Computed values

| formula | space group | method | ΔE<sub>f</sub> [eV per atom] |
|---|---|---|---|
| SrFeH<sub>8</sub> | I-4m2, no. 119 | r²SCAN | -0.21 |
| tetragonal thallium indium diselenide | - | HSEsol | -0.61 |